DFT results

| compound | space group | theory | remark | result |
|---|---|---|---|---|
| C1 Si9 | I4̄ | GFN1-xTB (tight binding) | - | elastic constant C33 156.0 GPa; elastic constant C44 69.95 GPa; Poisson's ratio (Hill average) 0.277; Vickers hardness (empirical estimate) 8.238 GPa; longitudinal speed of sound in a polycrystal 8.807 km/s; transverse speed of sound in a polycrystal 4.890 km/s |
| As4 Ca3 Cu2 Mg2 | P3̄m1 | PBEsol | - | elastic constant C33 87.96 GPa; elastic constant C44 41.37 GPa; Poisson's ratio (Hill average) 0.216; longitudinal speed of sound in a polycrystal 5.274 km/s; transverse speed of sound in a polycrystal 3.173 km/s; elastic Debye temperature 380.1 K |
| gallium vanadate | I4̄ | PBEsol | - | elastic constant C33 36.39 GPa; elastic constant C44 3.03 GPa |
| Cu1 Ge4 S1 Se4 | R3m | r2SCAN | doubtful: it relaxed to a cell whose proportions differ from the given one's by over 8% | elastic constant C33 18.17 GPa; elastic constant C44 5.82 GPa; Poisson's ratio (Hill average) 0.320; longitudinal speed of sound in a polycrystal 3.012 km/s; transverse speed of sound in a polycrystal 1.550 km/s; elastic Debye temperature 181.6 K |
| Zr2AuAl3 | R-3m | PBEsol | - | elastic constant C33 260.7 GPa; elastic constant C44 80.74 GPa; Drude plasma energy (mean over directions) 2.750 eV; Drude plasma energy (in the basal plane) 2.741 eV; Drude plasma energy (along c) 2.768 eV; resistivity times mean free path, ρλ (mean over directions) 20.65 10⁻¹⁶ Ω m² |
| Ca1 Sr1 Te2 | R3̄m | r2SCAN | - | elastic constant C33 62.12 GPa; elastic constant C44 30.39 GPa; Poisson's ratio (Hill average) 0.234; longitudinal speed of sound in a polycrystal 3.921 km/s; transverse speed of sound in a polycrystal 2.309 km/s; elastic Debye temperature 232.6 K |
| Sc3Pt2Sn3 | P-62m | PBEsol | - | elastic constant C33 123.5 GPa; elastic constant C44 64.11 GPa; Poisson's ratio (Hill average) 0.295; longitudinal speed of sound in a polycrystal 4.329 km/s; transverse speed of sound in a polycrystal 2.335 km/s; elastic Debye temperature 286.4 K |
| Au3 H3 La3 P2 Sb1 | R3 | PBEsol | - | elastic constant C33 106.5 GPa; elastic constant C44 54.92 GPa; Poisson's ratio (Hill average) 0.269; longitudinal speed of sound in a polycrystal 4.114 km/s; transverse speed of sound in a polycrystal 2.314 km/s; elastic Debye temperature 291.7 K |